According to r²SCAN+rVV10, one HF molecule on free-standing monolayer h-BN with a triangular 16-atom hole (ten B and six N) whose 12 rim atoms are replaced by O (the relaxed defect's two sides differ, and one is called the upper, in its physisorption well on the way out below) has a maximum atomic displacement in the sheet of 0.07 angstrom and a total magnetization of 0.00 μB.